| formula | space group | case | functional | remark | result |
|---|---|---|---|---|---|
| C16 FeZr2 | - | - | r²SCAN | - | net magnetic moment μ 0.52 Bohr magnetons per atom |
| VFe3S4 | P6_3mc | - | HSE06 | - | theoretical E_g (direct) 1.69 eV |
| Zr2HfO6 | P2_1/c | - | r²SCAN | - | net magnetic moment μ 0.00 Bohr magnetons per atom |
| BiYO | I4/mmm | - | r2SCAN+rVV10 | - | ΔE_f -2.24 eV/atom |
| Cu3InO6 | Ia-3 | - | r²SCAN | - | atomic volume 10.8 Å^3/atom |
| K2Ti5Te8 | P2/m | - | r²SCAN | the magnetic order is undecided | net magnetic moment μ 0.40 Bohr magnetons per atom |
| TaNbOs6Ir2 | C2 | - | r²SCAN | - | modulus of rigidity 197 GPa; Young's modulus E 499 GPa |
| Hg3As4O12I2 | P-1 | - | HSE06 | - | theoretical E_g 2.16 eV |
| barium bismuthate | Pm-3m | - | r²SCAN | - | ΔE_f -1.97 eV/atom |
| MoCaNa2O4 | Pmn2_1 | double counting: following, bands: pbesol, kelvin: 600 | PBEsol+DMFT at 600 K | - | share of the density of states projected onto magnetic ions at the poorer edge of that gap 64 % |
| WRuO6 | P-1 | - | r2SCAN+rVV10 | - | atomic volume 11.9 Å^3/atom |
| ZrFeO4 | Pc | - | r2SCAN+U | - | atomic volume 11.7 Å^3/atom |
| Cu3Ni3Te | P6_3/mmc | - | r²SCAN | - | ΔE_f 0.18 eV/atom |
| CuNi2Mo | Pmmn | - | r²SCAN | - | calculated density 9.65 g cm⁻³; signed distance to the hull of all other phases (positive above) 18 meV/atom; atomisation energy per atom 4.73 eV/atom; electronic density of states at the Fermi level N(E_F) 0.60 per eV per atom |
| GaNi2SiS4 | I-4 | - | r2SCAN+rVV10 | - | ΔE_f -0.51 eV/atom |
| Tl2W2O7 | P-1 | (101) surface | r²SCAN | perhaps lowered by a distortion | surface energy per unit area 0.20 J/m2 |